Computed values

[r2SCAN meta-GGA] NaCoH4 (Cmcm): total releasable H2 content by weight = 4.69 %